According to r2SCAN meta-GGA, RbMnO4 in Pnma has an ε_inf of 2.76, a refractive index n of 1.66, a n_max − n_min of 0.018, a sub-bandgap reflectance of 0.062, an α_e of 9.06 Å³ per formula unit and a highest infrared-active longitudinal optical mode frequency of 1027 cm⁻¹. At the r2SCAN meta-GGA level, Sr2Rh5B4 in Fmmm shows a plasma frequency along the a axis of 3.5 eV, a ħω_p,b of 3.2 eV and a plasma energy along the c axis of 3.4 eV.